Calculated properties

[PBEsol on HSE06 geometries] sapphire (Al2O3), C_O–F_O, charge +1, spin 1, about C1 symmetry, nucleus: O with 4 Al at 1.84 to 2.01 Å, 2.73 Å from the atom with the most spin (remark: the ground state is unsure): isotropic hyperfine parameter a for ¹⁷O = -11.8 MHz, ¹⁷O dipolar hyperfine coupling T (A∥ = a_iso + 2T) = -3.94 MHz, ¹⁷O quadrupolar coupling constant CQ = 2.23 MHz, Voronoi spin population of the atom = 0.051 electrons
[LDA] 2D α-In2Se3-like AlGaSSe2 with the bottom-to-top atomic sequence Se-Al-S-Ga-Se, the polar form is the one with its fourfold metal below, in a form with sixfold metals and the middle anion off-centre, on the polar form's lattice (remark: not checked against measurements): E − E_polar = -3.16 meV per 5-atom cell